DFT results

1. stannite-type Cu2HgSiTe4, under uniaxial strain of +0.75% in the [110] direction: r²SCAN energy relative to the unstrained structure 0.288 meV atom⁻¹, σ (uniaxial, tension positive) 0.451 GPa
2. ordered W0.5Mo0.5 [Pmmm, no. 47], -4.5% isotropic strain within the (100) plane: PBEsol cell length a 3.270 Å, cell parameter along the b axis 4.246 Å, c lattice constant 8.497 Å, mass density 15.75 g/cm³, average nearest-neighbour interatomic distance 2.678 Å, d_min(W–first shell) 2.677 Å
3. IrPtNi2Si4 [Pm, no. 6]: SevenNet-0 (machine-learned potential) bulk modulus K 180 GPa
4. Li2MgC2O6 [R-3]: PW91 (remark: doubtful: it includes the strain energy of another functional's geometry) ΔE_f -1.99 eV per atom
5. YLuO3 [R32, no. 155], -1% isotropic strain within the (11-20) plane: PBE electron effective mass 0.44 m₀
6. ordered ZnS0.5Se0.5 [Ima2, no. 46]: optB88-vdW relative energy E_rel (reference: R3m ordering) -1.370 meV atom⁻¹
7. Ba2FeSnO6 [P4/mmm]: PBEsol magnetization M 0.37 μ_B/atom
8. FePtNi6 [P4/mmm, no. 123], under uniaxial strain of +3% in the [110] direction: PBE average volume per atom 11.8 A^3/atom
9. CaCO3 (calcium carbonate) [Pnma, no. 62], +1% isotropic strain within the (010) plane: PBE electron effective mass 1.41 m₀
10. Al4P2AsSb [Pmm2]: PBEsol polycrystalline longitudinal sound velocity 6.149 km/s, S-wave velocity of the polycrystalline material 3.433 km/s, θ_D from the mean sound velocity 399.8 K
11. cubic perovskite rubidium magnesium fluoride [Pm-3m, no. 221]: LDA+U theoretical band gap 6.99 eV
12. PbB2SnO6 [R-3, no. 148]: PBE ΔE_f -1.86 eV per atom